Computed values

- rhombohedral FrRb2Ag3P2 (No. 166): MS0 ΔEf -0.36 eV per atom
- orthorhombic MoNi5 (No. 65): BLYP (remark: doubtful: it includes the strain energy of another functional's geometry) ΔEf 0.01 eV per atom
- tetragonal ZrNiGe (No. 129): DFT (PBEsol) ΔEf -0.83 eV per atom
- monoclinic Ga2TeSe2 (No. 8): rVV10 ΔEf -0.36 eV per atom
- TiNbRu6 (P4/mmm): r²SCAN+SOC ΔEf -0.18 eV per atom
- monoclinic HfSe2 (No. 14): DFT-LDA ΔEf -1.24 eV per atom
- hexagonal SrNiCuSi (No. 187): PET-OMat-S (machine-learned potential) ΔEf -0.39 eV per atom
- Mg2ZrTiO6 (C2/m): r2SCAN meta-GGA ΔEf -3.23 eV per atom